crystal, symmetry, system, theory, "near-Fermi-level density of states (DOS, window half-width ≈ 0.2 eV) [states/eV per atom]"
Ta₂CaSrO₆, Amm2, -, PBE, 0.251
HfC, Fm3̄m, same cell size and shape as TiC, PBE, 0.126